Computed values

Within DFT-HSE06, the neutral palladium self-interstitial in monoclinic Ba-Pt-Pd compound BaPt4Pd8 in C2/m, monoclinic (26-atom cell, from the pure elements) (remark: doubtful: it includes the strain energy of another functional's geometry) is found to have a defect formation energy of 1.38 eV.
A neutral platinum vacancy (next to 4 Pd, 6 Pt and 2 Zn) in monoclinic Pt-Pd-Zn compound Pt5Pd2Zn in C2/m, monoclinic (32-atom cell) was studied in r²SCAN+SOC, where its electronic density of states near the Fermi level (within about 0.4 eV) equals 0.960 states/eV per atom.
Within rVV10, neutral lead on the bromine site (site 2 of 3) in rhombohedral lead tin bromide Pb2SnBr6 in R-3m, rhombohedral (36-atom cell) is found to have a net spin magnetization integrated over the cell of 2.97 Bohr magnetons and a largest local spin magnetic moment μ_spin of 0.930 Bohr magnetons.
Within DFT-r2SCAN, hexagonal Ta3Ru3GeSi2 in P-62m, hexagonal is found to have a unit cell dimension a of 6.328 Å, a c-axis length of 3.856 Å, a ρ_calc of 12.11 g/cc, an avg. NN distance r_NN of 2.511 Å and an average distance between Ta and its 15 nearest neighbours of 2.953 Å.